With r2SCAN, we obtain for Na₂SrGeS₄ (R3c) a gap slope with pressure of 40.6 meV/GPa, a calculated gap slope with log volume of -1.31 eV, a calculated least direct gap slope with log volume of -1.31 eV and a hydrostatic bulk modulus of 32.2 GPa.